{"compound": "triclinic scandium bismuth selenide (ScBiSe3)", "space_group": "#2", "method": "SevenNet-l3i5 (machine-learned potential)", "formation energy [eV per atom]": -1.01}
{"compound": "tetragonal CuPbSeF", "space_group": "#129", "method": "PBEsol", "hole mass (harmonic mean over directions) [m_e]": 0.925, "shear modulus (Hill average) [GPa]": 21.78, "Young's modulus (Hill average) [GPa]": 59.45, "elastic constant C11 [GPa]": 119.3, "elastic constant C12 [GPa]": 52.79}